Calculated properties

r²SCAN run on Nb₅Rh₄Pt (P4/mmm, tetragonal) finished: electrons per atom (filled shells, Nb 4d) = 4.1, band centre from the Fermi level (filled shells, Nb 4d) = -2.46 eV, electrons per atom (filled shells, Rh 4d) = 8.2, band centre from the Fermi level (filled shells, Rh 4d) = -2.98 eV, electrons per atom (filled shells, Pt 5d) = 8.8, band centre from the Fermi level (filled shells, Pt 5d) = -4.11 eV
r²SCAN run on Rh₂SbTe₃ (Pm, monoclinic) finished: electrons per atom (filled shells, Te 5s) = 1.8, band centre from the Fermi level (filled shells, Te 5s) = -12.44 eV, electrons per atom (filled shells, Te 5p) = 4.0, band centre from the Fermi level (filled shells, Te 5p) = -4.30 eV
r²SCAN run on La₆AgAu₅ (Immm, orthorhombic) finished: electrons per atom (filled shells, Au 5d) = 9.5, band centre from the Fermi level (filled shells, Au 5d) = -4.86 eV
r2SCAN+rVV10 run on C10H18O6Zn (P21/c) finished: electrons per atom (filled shells, O 2p) = 4.9, band centre from the valence band top (filled shells, O 2p) = -3.93 eV
r²SCAN run on Rh₂AuAl₃ (P4/mmm, tetragonal) finished: electrons per atom (filled shells, Rh 4d) = 8.5, band centre from the Fermi level (filled shells, Rh 4d) = -3.43 eV, electrons per atom (filled shells, Au 5d) = 9.6, band centre from the Fermi level (filled shells, Au 5d) = -5.96 eV, electrons per atom (filled shells, Al 3p) = 2.2, band centre from the Fermi level (filled shells, Al 3p) = -4.87 eV
r²SCAN run on UIn₃ (Pm3̄m, cubic) finished: electrons per atom (filled shells, U 6d) = 3.0, band centre from the Fermi level (filled shells, U 6d) = -2.51 eV, electrons per atom (filled shells, U 5f) = 2.9, band centre from the Fermi level (filled shells, U 5f) = -0.95 eV, electrons per atom (filled shells, In 5s) = 1.0, band centre from the Fermi level (filled shells, In 5s) = -5.50 eV
r²SCAN run on Mn₂MoSe₄ (P1, triclinic) finished: electrons per atom (filled shells, Mn 3d) = 5.5, band centre from the Fermi level (filled shells, Mn 3d) = -3.21 eV, electrons per atom (filled shells, Mo 4d) = 5.2, band centre from the Fermi level (filled shells, Mo 4d) = -2.81 eV, electrons per atom (filled shells, Se 4p) = 4.5, band centre from the Fermi level (filled shells, Se 4p) = -3.48 eV
r²SCAN run on ScCo (Pm3̄m, cubic) finished: electrons per atom (filled shells, Sc 3d) = 2.0, band centre from the Fermi level (filled shells, Sc 3d) = -1.82 eV, electrons per atom (filled shells, Co 3d) = 7.9, band centre from the Fermi level (filled shells, Co 3d) = -1.80 eV
r²SCAN run on ZrCo₅B₂ (Immm, orthorhombic) finished: electrons per atom (filled shells, Zr 4d) = 3.0, band centre from the Fermi level (filled shells, Zr 4d) = -2.93 eV, electrons per atom (filled shells, Co 3d) = 7.8, band centre from the Fermi level (filled shells, Co 3d) = -2.75 eV, electrons per atom (filled shells, B 2p) = 2.8, band centre from the Fermi level (filled shells, B 2p) = -4.35 eV
r²SCAN run on Pd₂AsO₆ (P4₂/mnm, tetragonal) finished: electrons per atom (filled shells, O 2p) = 4.9, band centre from the Fermi level (filled shells, O 2p) = -4.49 eV
r2SCAN+rVV10 run on C₁₃H₁₅N₃O₂S (P1̄, triclinic) finished: electrons per atom (filled shells, C 2p) = 2.8, band centre from the valence band top (filled shells, C 2p) = -4.63 eV, electrons per atom (filled shells, H 1s) = 0.7, band centre from the valence band top (filled shells, H 1s) = -5.21 eV, electrons per atom (filled shells, O 2p) = 4.8, band centre from the valence band top (filled shells, O 2p) = -3.66 eV
r²SCAN run on MgPdIn₃ (P2₁/c, monoclinic) finished: electrons per atom (filled shells, Pd 4d) = 9.4, band centre from the Fermi level (filled shells, Pd 4d) = -3.47 eV, electrons per atom (filled shells, In 5s) = 1.3, band centre from the Fermi level (filled shells, In 5s) = -5.26 eV, electrons per atom (filled shells, In 5p) = 2.1, band centre from the Fermi level (filled shells, In 5p) = -3.36 eV